Calculated properties

[r²SCAN] HoPtSn [P-62m]: mean Bader basin volume (Ho) = 15.9 Å³, mean Bader basin volume (Pt) = 26.2 Å³, mean Bader basin volume (Sn) = 21.8 Å³
[r²SCAN] tetragonal KNaNdTaO₅ [P4/nmm]: distance to the next valence band = 0.38 eV
[r²SCAN] orthorhombic Ti₁₁Fe₄Zn₉ [Cmmm]: site moments (Fe) = 1.33 μB
[r2SCAN + spin-orbit coupling] monoclinic Na₂Bi(AsO₄)(CO₃) [P2₁/m]: valence spin splitting = 0.00 meV, valence spin splitting coefficient α = 0.00 eV Å, conduction spin splitting = 0.00 meV, conduction spin splitting coefficient α = 0.00 eV Å
[r²SCAN] monoclinic Ti₂Nb₈Mo [C2/m]: states at the Fermi level per eV per atom of its element (Ti 3d) = 1.62, states at the Fermi level per eV per atom of its element (Nb 4d) = 0.97, states at the Fermi level per eV per atom of its element (Mo 4d) = 0.55
[r²SCAN] Bi2Cu2ThO4Te2 [I4/mmm]: nearest neighbours (Bi–O) = 2.35 Å, nearest neighbours (Th–O) = 2.43 Å, nearest neighbours (Cu–Te) = 2.65 Å
[r²SCAN] tetragonal ScNb₂Ru₃ [P4/mmm]: permittivity at 633 nm (ε1) = 13, permittivity at 633 nm (ε2) = 29
[r2SCAN+U] rhombohedral CoGeF₆ [R-3]: largest spin moment within a sphere = 2.67 μB